Simulation summary

DFT-PBEsol run on In2AlNSb2 (space group I-4m2) finished: lowest zone-centre optic mode frequency (negative when imaginary) = 31.25 1/cm
DFT (r2SCAN) run on VW (space group Fd-3m), +1.5% biaxial strain in the (111) plane, other dimensions held finished: lowest zone-centre optic mode frequency (negative when imaginary) = 181.9 1/cm
DFT-PBEsol run on CaIn2O4 (space group Fd-3m), ε_biax = -3.6% in the (001) plane, all other strains zero finished: lowest zone-centre optic mode frequency (negative when imaginary) = 76.18 1/cm
BEEF-vdW run on LaNaOSe (space group P4/nmm) finished: lowest zone-centre optic mode frequency (negative when imaginary) = 67.43 1/cm
DFT-PBEsol run on BeMg2Zn2Te5 (space group R3m), uniaxially strained by -1.2% along [1-100] finished: lowest zone-centre optic mode frequency (negative when imaginary) = 23.81 1/cm, one-third of the trace of the high-frequency dielectric tensor = 7.292, isotropically averaged refractive index n(λ → ∞) = 2.700
DFT (r2SCAN) run on Ga5AlP3Sb3 (space group P3m1) finished: lowest zone-centre optic mode frequency (negative when imaginary) = 35.44 1/cm, lattice thermal conductivity (κxx + κyy + κzz)/3 at 300 K = 16.66 W/m-K, lattice thermal conductivity κ⊥ (normal to c) at 300 K = 20.83 W/m-K, orientation-averaged phonon thermal conductivity at 300 K for isotopically pure material = 16.97 W/m-K
DFT-PBEsol run on Cs2Pd2PtSe4 (space group Fmmm), +0.75% biaxial strain in the (010) plane finished: lowest zone-centre optic mode frequency (negative when imaginary) = 43.62 1/cm
hybrid DFT (HSE06) run on VN (space group P-62m) finished: lowest zone-centre optic mode frequency (negative when imaginary) = 252.4 1/cm
PET-OMat-S+D3(BJ) (machine-learned potential) run on Ga4Te3Se (space group P3m1), pressurized to 4.5 GPa finished: lowest zone-centre optic mode frequency (negative when imaginary) = 30.97 1/cm
PET-OMat-S (machine-learned potential) run on LiBaAlSb2 (space group I-4m2) finished: lowest zone-centre optic mode frequency (negative when imaginary) = 61.42 1/cm
DFT (r2SCAN) run on Rb2InScS4 (space group P-3m1) finished: lowest zone-centre optic mode frequency (negative when imaginary) = 48.51 1/cm, one-third of the trace of the high-frequency dielectric tensor = 5.058, isotropically averaged refractive index n(λ → ∞) = 2.249, birefringence Δn (ne − no) = -0.277
DFT (r2SCAN) run on Ba3SrAu2O4I2 (space group Cm) finished: lowest zone-centre optic mode frequency (negative when imaginary) = 41.24 1/cm, one-third of the trace of the high-frequency dielectric tensor = 3.845, isotropically averaged refractive index n(λ → ∞) = 1.961